Calculated properties

1. isolated neutral Cs–Ta atom pair, lowest state identified, spin-unrestricted SCF: scalar-relativistic r²SCAN number of unpaired electrons (n_α − n_β) at r = 1 Å 2, number of unpaired electrons (n_α − n_β) at r = 1.1 Å 2, number of unpaired electrons (n_α − n_β) at r = 1.2 Å 2, number of unpaired electrons (n_α − n_β) at r = 1.3 Å 4, number of unpaired electrons (n_α − n_β) at r = 1.4 Å 4, number of unpaired electrons (n_α − n_β) at r = 1.5 Å 4
2. volume diffusion of F in BCC Mo: DFT-PBEsol (remark: the same calculation in r2SCAN missed its lab check) relative stability of substitutional F (energy above the lowest-energy F state there) 0.00 eV, relative stability of the F interstitial (energy above the lowest-energy F state there) 0.41 eV
3. HfZrO4 (space group Pc), Y on Zr's site next to a vacancy of O, polar orthorhombic phase, Hf and Zr in alternate (001) planes, charge +1, on the O site with 2 Zr at 2.04 to 2.16 Å and 1 Hf at 2.13 Å, atom: Y with 7 O at 2.18 to 2.87 Å, part of the defect: HSE06 ΔSCF on r²SCAN geometries (remark: such values missed their lab check, which had only other elements) Y 3d XPS chemical shift vs. Y on the Hf site (q = -1) 0.92 eV
4. 4H-SiC, Sc_Si, at the 2a Wyckoff position, CN = 4 (C), d_avg = 1.88 Å, growth conditions most favourable for incorporation, Δμ(Sc) = -1.22 eV, Δμ(Si) = -0.53 eV, zero = pure element: r²SCAN with HSE06 band edges (remark: not checked against measurements) formation energy (charge -1, Fermi level at VBM) 4.09 eV, midgap formation energy 2.52 eV
5. fully H-covered Si(111) (one terminal H per top Si), Hf atom (in C9H24HfN3; bonded to 3 N, and to Si of the surface) of the adsorbed product of the step Si-H* + Hf(NEtMe)4 → Si-Hf(NEtMe)3* + HNEtMe, adsorbed at a surface density of 0.87 × 10¹⁴ per cm²: r²SCAN ΔSCF on r²SCAN+rVV10 geometries (remark: not checked against measurements; the product may have lower forms; less sure for a transition metal in a compound) Hf 4f7/2 XPS chemical shift vs. Hf bonded to 4 N in TEMAHf vapor 0.16 eV, initial-state part of the Hf 4f7/2 shift (relative to Hf bonded to 4 N in gaseous Hf(NEtMe)4) 1.46 eV, final-state (screening) part of the Hf 4f7/2 shift (relative to Hf bonded to 4 N in gaseous Hf(NEtMe)4) -1.30 eV
6. ferroelectric orthorhombic HfO2, Au_i: DD-RSH-CAM (remark: this charge state isn't settled) shortest Au–O bond length, q = -3 2.47 Å
7. amorphous TiO2 with 4.1 OH per nm², tetrakis(dimethylamido)titanium adsorbed on a full inhibitor layer of aniline (bound by aniline + OH* → C6H6N* + H2O; 2.7 per nm²), less one molecule per cell,, 1.46 nm² cell: HSE06-D3(BJ)//r²SCAN+rVV10 (remark: not checked against measurements; one patch of a glass that a learned potential made) molecular E_ads, negative for exothermic adsorption -1.54 eV
8. aqueous-phase silicon–nitrogen bond hydrolysis assisted by H3PO4 in silicon nitride modeled as the Si(NH2)2(OH)-NH2 cluster, with 3 extra explicit water molecules and 1 M etchant, via an associative route: ωB97M-V/C-PCM//B3LYP-D4 (remark: this method missed its lab check) Gibbs energy change ΔG for forming the prereaction complex from the separated reactants at 25 °C -5.7 kJ mol⁻¹, free energy of the Si–O bond-forming transition state TS1 relative to the isolated reactants at 25 °C 12.9 kJ mol⁻¹, G_rel of the 1st intermediate (adduct, T = 25 °C, referenced to separated reactants) -5.3 kJ mol⁻¹, ΔG(separated reactants → adduct Int2) at 25 °C -55.9 kJ mol⁻¹, ΔG(TS3, Si–N cleavage) vs. separated reactants at 25 °C -36.0 kJ mol⁻¹, product-complex free energy at 25 °C, referenced to the free reactants -91.3 kJ mol⁻¹
9. amorphous Al2O3 surface with OH at an areal density of 7.2 nm⁻², N atom (bonded to 2 C and Si, and to Al of the surface) of intact adsorbed SiMe2(NMe2)2, adsorbed at a surface density of 0.90 × 10¹⁴ per cm²: PBEsol ΔSCF on r²SCAN+rVV10 geometries (remark: its lab check passed, but had no case like this; one small patch, and a learned potential made the glass; the surface is metastable, as it has a lower form) N 1s BE (vs. E_vac of the adsorbate-free surface, one-point calibration to experiment) 405.12 eV
10. (101)-oriented α-cristobalite SiO2 with a single-silanol surface concentration of 4.9 × 10¹⁴ cm⁻², C atom (in a molecule with no bond to the surface; bonded to 3 H and C) of intact adsorbed BuPO3H2, adsorbed at a surface density of 0.61 × 10¹⁴ per cm²: r²SCAN ΔSCF on r²SCAN+rVV10 geometries (remark: not checked against measurements) core-level C 1s binding-energy shift (relative to C bonded to 3 H and C in gaseous BuPO3H2) -0.28 eV, initial-state part of the C 1s shift (relative to C bonded to 3 H and C in gaseous BuPO3H2) 0.17 eV, final-state (screening) part of the C 1s shift (relative to C bonded to 3 H and C in gaseous BuPO3H2) -0.45 eV
11. tBuOH adsorbed on Ru(0001), with a full layer of H in fcc hollows, intact molecule, surface coverage 0.99 nm^-2: rev-vdW-DF2 (remark: not checked against measurements) E_slab+ads − E_slab − E_ads,free -0.35 eV
12. isolated neutral F–Fe atom pair, lowest state found, a positive value means Fe is the positive end of the dipole: scalar-relativistic r²SCAN dipole moment at R = 0.9 Å -2.16 D, dipole moment at R = 1 Å -1.77 D, dipole moment at R = 1.1 Å -1.15 D, dipole moment at R = 1.2 Å -0.16 D, dipole moment at R = 1.3 Å 0.76 D, dipole moment at R = 1.4 Å 1.50 D
13. wurtzite AlN with La on 8.33% of the cation sites, with the dopants filling adjacent basal planes in turn, stress-free, Al44La4N48 cell: DFT (LDA) (remark: the same calculation in r2SCAN+rVV10 missed its lab check) in-plane optical dielectric constant (perpendicular to c) 5.17, ε∞ (E ∥ c) 5.14
14. transition state 3 for aqueous-phase rupture of the Si–N bond by HCl in a SiF3-NHSiH3 cluster representing silicon nitride, 3 further explicit waters, etchant at 1 mol/L, its parts already together, associative path; at this point: Si-Cl forms and Si-N breaks: ωB97M-V/SMD//B3LYP-D4 q_IAO(central Si) 2.04 e, IAO partial charge of the leaving nitrogen atom -1.05 e, Si-Cl Wiberg bond order (forming bond) 0.26
15. amorphous In-Ga-Zn-O (In:Ga:Zn = 4:1:1), O atom (bonded to 3 In and 1 Zn at 1.97 to 2.43 Å), melt-quench model no. 1, without defects: DFT-r2SCAN (remark: such values missed their lab check; a learned potential made the glass) ¹⁷O quadrupole coupling C_Q (eQV_zz/h) 1.50 MHz, electric-field-gradient (EFG) asymmetry η 0.44
16. 2H-WSe2 (space group P63/mmc), N on Se's site next to a vacancy of Se, 2H polytype, at the measured lattice, charge -1, atom: W with 1 N at 1.99 Å and 4 Se at 2.52 to 2.54 Å, 2.0 Å from the defect: r²SCAN ΔSCF (remark: such values missed their lab check, which had only other elements; the ground state's spin is unsure) ΔE_B(W 4f) relative to the perfect crystal -0.27 eV, initial-state W 4f binding-energy shift with respect to the pristine crystal -0.28 eV, final-state relaxation contribution to the W 4f BE shift from the perfect-lattice value 0.01 eV
17. H-covered GaN(0001) surface with (2×2) periodicity and N adatoms, reaction CH3(g) + H* → CH4(g) (abstraction by a radical) at a surface N adatom, 1.05 nm² slab cell: r²SCAN+rVV10 (remark: this method missed its lab check on barriers; a higher saddle may lie on the way; an electron probably moves on adsorption; the barrier may be largely the molecule's release from another site; the surface has already gained unpaired spins) activation barrier from the adsorbed state 1.35 eV
18. *WO2Cl2 + *H → *WO2Cl + *HCl on W(110): rev-vdW-DF2 (remark: this method puts whole depositions too far uphill; a pose with a barely broken bond is lower) reaction energy at infinite separation of the adsorbed species 1.70 eV
19. amorphous In-Ga-Zn-O (In:Ga:Zn = 5:1:6), O atom (bonded to 1 Ga and 2 Zn; 3.49 Å from the defect) at interstitial H (charge +1; as a hydroxyl; nearest metals Zn at 2.6 Å, In at 2.7 Å, In at 2.7 Å, In at 2.9 Å and Zn at 2.9 Å): LAK on r²SCAN geometries (remark: such values missed their lab check; a learned potential made the glass; the sign means little, as η is near 1) ¹⁷O quadrupole coupling C_Q (eQV_zz/h) -4.83 MHz
20. gas-phase abstraction from Ta(CH3)3Cl2 by SiH3 to form Ta(CH3)3Cl and SiH3Cl: transition-state theory with Eckart tunneling on PW6B95-D3(BJ)//ωB97X-D3(BJ) (remark: not checked against measurements; part of the path wasn't followed, so the barrier may be higher; overstated, as the saddle lies below the reactants; strong spin-orbit coupling is left out) log₁₀ of the second-order rate constant (cm³ molecule⁻¹ s⁻¹) in the infinite-pressure limit at 100 °C -11.0, log₁₀ of the second-order rate constant (cm³ molecule⁻¹ s⁻¹) in the infinite-pressure limit at 200 °C -11.5, log₁₀ of the second-order rate constant (cm³ molecule⁻¹ s⁻¹) in the infinite-pressure limit at 300 °C -11.7, log₁₀ of the second-order rate constant (cm³ molecule⁻¹ s⁻¹) in the infinite-pressure limit at 400 °C -11.9
21. polar orthorhombic ZrO2 (space group 29) with cation-site Ba at 3.12% and compensating O vacancies on 1.56% of the O sublattice, polar-phase (001) in-plane lattice, ε_∥ = -3%, this phase in its lowest-energy epitaxial orientation, single quasirandom Zr31BaO63 supercell: DFT-PBEsol (remark: not checked against measurements) short lattice constant of the pseudocubic cell 4.901 Å, b_pc (a_pc ≤ b_pc ≤ c_pc) 5.118 Å, max(a_pc, b_pc, c_pc) 5.333 Å
22. gaseous Ni(PF3), name: (trifluorophosphine)nickel: PBE0-D3(BJ)//ωB97X-D3(BJ) (remark: not checked against measurements) vertical electron affinity EA_v 0.71 eV, adiabatic electron affinity 0.83 eV, vertical detachment energy of the anion 0.95 eV
23. Si-substituted InGaZnO4 (R3m, 25% of the Ga sublattice, 3.1×10²¹ cm⁻³), crystal with separate Ga and Zn layers, neutral dopants in a periodic supercell, undoped r2SCAN lattice parameters, without SOC: LAK on r²SCAN geometries (remark: not checked against measurements) penetration of the Fermi level into the rigid conduction band of the undoped host filled with as many electrons 1.952 eV, N(E_F) of the undoped host with rigid bands filled to the same electron concentration 3.4e+21 per eV per cm³
24. amorphous WO3 with 4.1 OH per nm² (a model of tungsten's native oxide), H2O adsorbed on a full inhibitor layer of butanethiol (bound by BuSH + OH* → C4H9S* + H2O; 4.1 per nm²), 1.46 nm² cell: transition-state theory on optB88-vdW//r²SCAN+rVV10 (remark: r2SCAN+rVV10 missed its lab check on layers' densities and losses; one patch of a glass that a learned potential made) activation energy for molecular desorption from the Arrhenius equation at 250 °C 0.44 eV, 150 °C rate constant for desorption as the intact molecule, as log10(k/s⁻¹) 9.5, 250 °C rate constant for desorption as the intact molecule, as log10(k/s⁻¹) 10.5, 350 °C rate constant for desorption as the intact molecule, as log10(k/s⁻¹) 11.2, 450 °C rate constant for desorption as the intact molecule, as log10(k/s⁻¹) 11.7